Calculated properties

Task: estimate the r2SCAN+U result for MnGeO₃ (space group C2/c, no. 15) (at 600 K).
Answer: frequency ω at which the normalized cumulative κL of 100 nm grains reaches 50% 75 cm-1 and frequency ω at which the normalized cumulative κL of 100 nm grains reaches 90% 235 cm-1